| compound | space group | functional | result |
|---|---|---|---|
| Li4NH | I4_1/a | r2SCAN | mean Bader charge (Li) 0.85 e; mean Bader charge (N) -2.47 e; mean Bader charge (H) -0.93 e |
| In3Pd12Mn | P4/mmm | r2SCAN | mean Bader charge (Mn) 0.97 e; mean Bader charge (Pd) -0.29 e; mean Bader charge (In) 0.85 e |